According to LDA, L12 TiAl3 has a mean atomic volume of 15.0 Å3/atom.

At the rVV10 level, C7H11NO4 (No. 4) (remark: without LO-TO splitting) shows a highest phonon wavenumber at q = 0 (without LO–TO splitting) of 3481 cm⁻¹.

At the r2SCAN level, PuNTe (P4/nmm) shows a net magnetic moment μ of 1.15 μ_B/atom.

According to PBEsol, SrCoAlO6 (P-31c) (remark: doubtful: two programs disagree under PBEsol) has a net magnetic moment μ of 0.44 μ_B/atom.

According to HSE06, LuCuO3 (No. 57) (applied [010]–[001] shear of +2.25%) has a theoretical direct gap E_g,dir of 2.613 eV and an optical transition energy (median) of 4.864 eV.

According to HSE06, Sc2Ti2CrAl3 (No. 119) has a density of electronic states g(E) within roughly 0.2 eV on either side of the Fermi level of 0.366 states/eV per atom.

According to r2SCAN, Lu2ScAlO6 (No. 12) (+3% strain applied along the [010] axis) has a theoretical direct gap E_g,dir of 4.480 eV.

At the r2SCAN level, Sn3SiO8 (No. 121) (remark: doubtful) shows a m_h* (harmonic average over directions) of 1.535 m_e.

At the HSE06 level, Li4Pd2GaAl (No. 187) shows a theoretical electronic band gap of 0.00 eV.

According to SG4, Hf3SnSe7Te (No. 156) (biaxial ε_∥ = +1.6%, (0001) plane) (remark: doubtful: the average over energy may be far from the value at the Fermi level itself, and can even change the other way) has a density of electronic states g(E) within roughly 0.4 eV on either side of the Fermi level of 0.163 states/eV per atom.

At the optB88-vdW level, TaW3Se8 (No. 25) (biaxial ε_∥ = +0.8%, (010) plane) shows a density of electronic states g(E) within roughly 0.4 eV on either side of the Fermi level of 0.286 states/eV per atom.

According to HSE06, GeSiC2 (No. 160) (pressure: 3 GPa) has a density of electronic states g(E) within roughly 0.2 eV on either side of the Fermi level of 0.144 states/eV per atom.